PET-OMat, quasi-harmonic to first order, on a structure that the potential relaxed and DFT didn't predicts that La3MgO (space group Pm-3m, cubic) has an αc (300 K, MLIP) of 12.2 ppm/K.

r2SCAN+rVV10 predicts that PdTeSe (space group P3m1) has an intraband plasma frequency maximised over crystal directions of 5.16 eV and an average in-plane plasma frequency of 5.16 eV.

linear response in PBEsol gives H2PZr2 (space group P-3m1, trigonal) an EPC constant λ of 0.36.

DFT-HSE06 predicts that alpha-lithium magnesium nitride (space group F-43m, cubic) has a net spin moment of 0.00 μB per atom.

r2SCAN with spin-orbit coupling predicts that inverse perovskite rubidium auride oxide has a r²SCAN valence-band split-off gap Δso of 0.004 eV, a r²SCAN spin-splitting energy ΔE at the VBM of 0.000 meV, a valence-band-edge Rashba constant calculated with r²SCAN of 0.00 eV Å, a spin splitting at the bottom of the conduction band with the r2SCAN meta-GGA of 0.000 meV and a Rashba parameter at the conduction band minimum (r2SCAN) of 0.00 eV Å.

DFT-HSE06 gives Bi2S4Sr3Te2 (space group R-3m, rhombohedral) a theoretical minimum direct band gap of 1.56 eV.

r2SCAN, from the optical spectrum predicts that Ca2HgPd2 (space group Immm, orthorhombic) has a conduction-electron plasma energy of 5.24 eV.

r2SCAN+rVV10 gives As2S13Zn10 (space group Cm, monoclinic) a heat of formation of -0.77 eV/atom.

r2SCAN+rVV10 gives Pt3Rb2Se4 (space group Fmmm, orthorhombic) a theoretical energy band gap of 1.16 eV.

r2SCAN+rVV10 gives Ba4Cl2O3 (space group P-62m, hexagonal) a net spin moment of 0.00 μB per atom.

DFT-r2SCAN predicts that Cl4KNa3 (space group Pm-3m, cubic) has a volume per atom of 25.0 Å3/atom.

DD-r2SCANH with spin-orbit coupling predicts that hafnium carbodiimide (Hf(CN2)2) (space group Pbcn, orthorhombic) has an Eg^dir − Eg (DD-r2SCANH) of 0.00 eV.

perturbation theory (r2SCAN) gives AgCd3LuSe5 (space group P3m1, trigonal) (temperature: 300, bands: hse06, carriers: electrons, doping: 19) an ε∞ (AMSET input) of 6.8.

DFT-HSE06 predicts that AgF4Rh (space group P2/m, monoclinic) has a theoretical minimum direct band gap of 2.95 eV.

DFT-r2SCAN gives lithium calcium silicate (Li2CaSiO4) (space group Pmn21, orthorhombic) an ε_inf of 2.82, a lowest optical phonon frequency at Γ of 109 cm-1, a highest Γ-point phonon frequency including LO–TO splitting of 1029 cm-1 and an average frequency of the IR-active modes of 204 cm-1.

DFT-r2SCAN predicts that LiMgPS4 (space group I-4) has a ρ of 1.98 g/cm³, a formation energy with respect to competing phases of 18 meV per atom and a cohesive energy of 3.63 eV/atom.

r2SCAN+rVV10 predicts that titanyl chloride (TiOCl2) (space group Imm2, orthorhombic) has a net spin moment of 0.00 μB per atom.

GW (G0W0 from r2SCAN) predicts that AsPPt (space group P213, cubic) has a theoretical energy band gap of 1.09 eV.

HSE06 with spin-orbit coupling gives rubidium hexaiodopalladate (Rb2PdI6) (space group I4/mmm, tetragonal) a theoretical energy band gap of 0.62 eV.

DFT-HSE06 gives Mn7CuSi13 (space group Cc) a theoretical energy band gap of 1.16 eV.

DFT-r2SCAN gives Cd5LiPt2 (space group R-3m, rhombohedral) a ρ of 11.16 g/cm³, a cohesive energy of 2.63 eV/atom and a N(EF) of 0.284 per eV per atom.

DFT-PBE gives Ca3Cd2 (space group P4/mbm) a net spin moment of 0.00 μB per atom.

DFT-PBEsol predicts that ClNbO4 (space group P21, monoclinic) has a ρ of 3.62 g/cm³.

DFT-r2SCAN gives strontium subnitride (Sr2N) (space group P-3m1, trigonal) a room-temperature resistivity of 7.6 micro-ohm cm.